With r²SCAN+rVV10, we obtain for Ti(OiPr)4 adsorbed on bare Ir(111) (not dissociated, surface concentration 0.63E14 cm-2) a shortest bond from adsorbate O to surface Ir of 2.18 Å, a largest change in Ti-O bond length on adsorption of 0.072 Å, a largest change in C-O bond length on adsorption of 0.030 Å and a largest change in C-H bond length on adsorption of 0.023 Å.